First-principles data

Al6Re [No. 63] was studied in r²SCAN + Boltzmann transport (remark: this method missed its lab check), where its phonon-limited electrical resistivity along a at 373 K equals 104 uOhm cm, its phonon-limited electrical resistivity along b at 373 K equals 51.1 uOhm cm, its ρc(373 K), phonon-limited equals 56.4 uOhm cm and its direction-averaged phonon-limited resistivity at 373 K equals 64.0 uOhm cm.
D022 Al3Ta [No. 139] (D0_22 structure) was studied in RPBE + Boltzmann transport (remark: the same calculation in r2SCAN missed its lab check), where its phonon-limited electrical resistivity along a at 373 K equals 33.3 uOhm cm, its ρc(373 K), phonon-limited equals 31.7 uOhm cm and its direction-averaged phonon-limited resistivity at 373 K equals 32.7 uOhm cm.
NiSi [No. 59] (with lattice parameters ordered a < b) was studied in RPBE + Boltzmann transport (remark: the same calculation in r2SCAN missed its lab check), where its phonon-limited electrical resistivity along a at 373 K equals 16.7 uOhm cm, its phonon-limited electrical resistivity along b at 373 K equals 16.0 uOhm cm, its ρc(373 K), phonon-limited equals 10.1 uOhm cm and its direction-averaged phonon-limited resistivity at 373 K equals 13.5 uOhm cm.
Within RPBE + Boltzmann transport, CrB-type CaSi (remark: the same calculation in r2SCAN missed its lab check) is found to have a phonon-limited electrical resistivity along a at 373 K of 51.8 uOhm cm, a phonon-limited electrical resistivity along b at 373 K of 83.5 uOhm cm, a ρc(373 K), phonon-limited of 31.1 uOhm cm and a direction-averaged phonon-limited resistivity at 373 K of 47.3 uOhm cm.